Formula & Space group & Theory & Result \\
\hline
NiZn3 & P63/mmc & DFT (r2SCAN) & mean Bader charge (Ni) -0.31 e; mean Bader charge (Zn) 0.10 e \\
tetragonal Mg₄HfIn₅ & P4/mmm, tetragonal & DFT (r2SCAN) & mean Bader charge (Mg) 1.43 e; mean Bader charge (Hf) 0.77 e; mean Bader charge (In) -1.30 e \\
monoclinic Ta₅Nb₅Ir₂ & C2/m, monoclinic & DFT (r2SCAN) & mean Bader charge (Ta) 0.23 e; mean Bader charge (Nb) 0.47 e; mean Bader charge (Ir) -1.75 e \\
tetragonal YFeRuGe₂ & I-4m2, tetragonal & DFT (r2SCAN) & mean Bader charge (Y) 1.71 e; mean Bader charge (Fe) 0.31 e; mean Bader charge (Ru) -0.69 e; mean Bader charge (Ge) -0.66 e \\
trigonal SrRhSbO₆ & P312, trigonal & DFT (r2SCAN) & mean Bader charge (Sr) 1.72 e; mean Bader charge (Rh) 1.84 e; mean Bader charge (Sb) 3.01 e; mean Bader charge (O) -1.10 e \\
K2NaPuF6 & P21/c & r²SCAN+U & mean Bader charge (K) 0.89 e; mean Bader charge (Na) 0.91 e; mean Bader charge (Pu) 2.26 e; mean Bader charge (F) -0.83 e \\
LaScCu2As4 & P4mm & DFT (r2SCAN) & mean Bader charge (La) 1.54 e; mean Bader charge (Sc) 1.65 e; mean Bader charge (Cu) 0.11 e; mean Bader charge (As) -0.85 e \\
hexagonal CaNi₄Ga₆ & P-6m2, hexagonal & DFT (r2SCAN) & mean Bader charge (Ca) 1.39 e; mean Bader charge (Ni) -0.57 e; mean Bader charge (Ga) 0.15 e \\
Tl2Ra3O5Cl2 & I4/mmm & DFT (r2SCAN) & mean Bader charge (Tl) 1.50 e; mean Bader charge (Ra) 1.63 e; mean Bader charge (O) -1.25 e; mean Bader charge (Cl) -0.81 e \\
hexagonal Y₃CrAl₃Si₂ & P-62m, hexagonal & DFT (r2SCAN) & mean Bader charge (Y) 1.53 e; mean Bader charge (Cr) -0.87 e; mean Bader charge (Al) 0.33 e; mean Bader charge (Si) -2.36 e \\
K3PaNp2O9 & C2 & r²SCAN+U & mean Bader charge (K) 0.85 e; mean Bader charge (Pa) 2.95 e; mean Bader charge (Np) 2.71 e; mean Bader charge (O) -1.22 e \\
La3Ta2N6 & I4/mmm & DFT (r2SCAN) & mean Bader charge (La) 1.88 e; mean Bader charge (Ta) 2.32 e; mean Bader charge (N) -1.72 e \\